Computed values

B1 ScSb was studied in r2SCAN+rVV10, where its net magnetization equals 0.00 μB/atom.